{"formula": "Ti₅Ge₃/AlN(0001) contact", "xc": "r2SCAN meta-GGA", "interfacial energy [J/m^2]": 2.45}
{"formula": "TiRu/H-terminated diamond(100) contact", "xc": "r2SCAN meta-GGA", "interfacial energy [J/m^2]": 2.91}